r²SCAN+rVV10 predicts that the reaction OH* → O* + H* (decomposition of an adsorbed fragment; the group's H moves to a surface N atom that is three or more bonds from its site, and its O atom bonds to a surface Ga atom that is two bonds from its site) at two bonded surface atoms (Ga-OH and N-H) on otherwise clean GaN(10-10) (1.32 nm² cell) (remark: not checked against measurements) has a reaction energy of 0.81 eV and a reaction energy (to the product, at the best site found) of 0.34 eV.

optB88-vdW//rev-vdW-DF2 gives the surface reaction MoF₆_ads + Si_ads → MoF₅_ads + SiF_ads on Si-terminated Mo₃Si(110) (remark: this method puts whole depositions too far uphill) a reaction energy (each species adsorbed separately) of -1.09 eV.

B2GP-PLYP-D3(BJ)//ωB97X-D3(BJ) predicts that the gas-phase dissociative ionization e⁻ + CH2SH → CH2 + SH⁺ + 2 e⁻ (parent molecule: sulfanylmethyl radical) (remark: not checked against measurements) has a thermochemical threshold energy at 0 K of 14.04 eV.

rev-vdW-DF2 predicts that H2O adsorbed on Si-terminated HfSi(210) (axes b < c < a) (remark: this method missed its lab check) has an adsorption energy (negative if bound) of -0.97 eV.

B2GP-PLYP-D3(BJ)//ωB97X-D3(BJ) predicts that the gas-phase dissociative ionization e⁻ + SiMe3(OCH2CF3) → SiMe3⁺ + OCH2CF3 + 2 e⁻ (remark: not checked against measurements) has a thermochemical threshold energy at 0 K of 11.31 eV.

LAK on r²SCAN geometries predicts that a Ga atom (bonded to 4 O at 1.82 to 1.90 Å) in amorphous In-Ga oxide (In:Ga = 2:1) (defect-free, quenched sample 1) (remark: such values missed their lab check; a learned potential made the glass) has a quadrupole coupling C_Q of ⁷¹Ga of 16.2 MHz.

rev-vdW-DF2 gives adsorbed CHCHC on CoSi(100) (mixed Co/Si termination, 16.2 Si/nm² preadsorbed) (slab cell with a surface area of 1.17 nm²) (remark: the surface itself rearranges; the layer rearranges into a lower form than its reference; the layer is metastable) a net Bader charge on the adsorbate of -2.54 e, a work function change on adsorption of -0.02 eV and a highest harmonic wavenumber of the adsorbate of 3016 cm-1.

r²SCAN molecular dynamics predicts that one impact of a neutral 15 eV Ar atom on Si(100)-(2×1) surface with all dimers doubly occupied by Br (one per dimer atom) (incident along the normal, on a line that passes 0.93 Å from Br 2.1 Å above the top and 0.70 Å from Si at the top, slab at 0 K) (remark: one trajectory, not a mean) has a kinetic energy of the atoms that stay (at the run's end, after 519 fs) of 2.47 eV, a gain in potential energy (at the run's end, after 519 fs) of 6.23 eV and an energy carried off by the damping that stands for the surrounding solid (at the run's end, after 519 fs) of 2.66 eV.

DFT (r2SCAN) predicts that an H atom (neighbours Zn at 1.77 Å (which has 4 O), Ga at 1.95 Å (4 O); nearest O at 2.10 and 2.25 Å) with the most spin in its sphere at an O vacancy holding two H (charge +1; as two H on metals; the missing O was bonded to 2 Ga and 2 Zn; nearest metals Ga at 2.2 Å, Zn at 2.4 Å, Ga at 2.4 Å, Zn at 2.6 Å and Ga at 3.6 Å) in amorphous Ga-Zn-O with Ga:Zn = 2:1 (remark: a learned potential made the glass; this form is never the stable one in HSE06) has a net s spin on the atom (in its PAW sphere) of 0.222 electrons.

harmonic transition-state theory on RPBE//rev-vdW-DF2 predicts that the step TaCl₅* + H* → TaCl₄* + HCl* on Al₃Ta(110) with Al termination (remark: the program warned about an electronic state; only an estimate, as no saddle converged) has a log10 of the backward rate constant in s⁻¹ (300 °C, per site at unit coverages) of 2.2.

HSE06 on r²SCAN geometries gives O on C's site at the Si core of the 30° Shockley partial in cubic silicon carbide (F4̄3m) (Burgers vector 1/6⟨112⟩, line along ⟨110⟩, glide plane (111), core structure: glide set, with its core atoms paired along the line, one defect per 12.3 Å of line) (remark: not checked against measurements) a most stable charge state (at the core, Fermi level at mid-gap) of 2 e, a most stable charge state (in the bulk, Fermi level at mid-gap) of 2 e, a transition level above the bulk valence band (+2/0, at the core) of 1.61 eV, a transition level above the bulk valence band (+2/+1, in the bulk) of 1.88 eV and a transition level above the bulk valence band (+1/0, in the bulk) of 2.18 eV.

r²SCAN on HSE06 geometries gives a defect pair of aluminum-site magnesium and a hydrogen interstitial in α-alumina (charge -1, spin 1/2, about C3 symmetry, nucleus: Al with 6 O at 1.86 to 1.98 Å, 2.77 Å from the atom with the most spin, mean of 3 alike) (remark: this charge is never the stable one) a quadrupole coupling eQVzz/h of ²⁷Al of -3.72 MHz and a net spin on the atom (in its Voronoi cell) of -0.001 electrons.

r²SCAN + transition-state theory with a kT/h prefactor predicts that a dangling bond of N3≡Si• type near the Si₃N₄ interface with both polar faces of GaN (1.0 Å into the amorphous Si3N4 from interface 2, the N face, (000-1), of GaN against Si3N4, total charge 0, reaction: Si• + H2O → Si-OH + H) (remark: one path at one site in one model; the released atom ends up bonded, not free; not checked against measurements) has a log10 of the zero-point-corrected forward rate per second (at 125 °C) of 10.9 and a log10 of the zero-point-corrected forward rate per second (at 400 °C) of 11.9.

hybrid DFT (HSE06) predicts that the Σ13 (510)[001] symmetric tilt grain boundary in diamond-cubic C (remark: from thin grains and few k-points, so it can be tenths of an eV off; a lower structure may exist) has a computed band gap of 5.03 eV, a highest occupied level relative to the bulk valence band maximum of -0.51 eV and a lowest empty level relative to the bulk conduction band minimum of -0.80 eV.

r²SCAN+rVV10 gives the etch step (*O)3SiF + HF(g) + MeOH(g) → (*O)2SiF2 + *OH + CH3OH(g) (HF breaking the Si-O back bond, with MeOH as the proton's relay) on single-silanol-terminated (101) surface of α-cristobalite SiO₂ with a hydroxyl density of 4.9 nm⁻² (A_cell = 1.63 nm²) a highest occupied level of the slab (before the step, relative to vacuum) of -8.21 eV, a lowest unoccupied level of the slab (before the step, relative to vacuum) of -1.53 eV, a highest occupied level of the slab (after the step, with any gaseous product gone, relative to vacuum) of -8.24 eV and a lowest unoccupied level of the slab (after the step, with any gaseous product gone, relative to vacuum) of -1.79 eV.

PBE0-D3(BJ)//ωB97X-D3(BJ) predicts that the gas-phase dissociative electron attachment e⁻ + La(iPrCp)2 → La(iPrCp) + iPrCp⁻ (remark: not checked against measurements; a ground state's spin is unsure) has a thermochemical threshold energy at 0 K of 2.52 eV.